First-principles data

Calculations on the (100) TaNb<sub>2</sub>Ge<sub>2</sub> surface in P4/mbm (10.2 Å thick film) with MS0 (remark: doubtful: it includes the strain energy of another functional's geometry) yield a surface energy of 2.27 J/m2. Calculations on a Te atom occupying a Pb lattice site (Te<sub>Pb</sub>) in B1 PbSe (sublattice concentration 1/16) with HSE06 yield a calculated gap between filled and empty levels of 0.000 eV.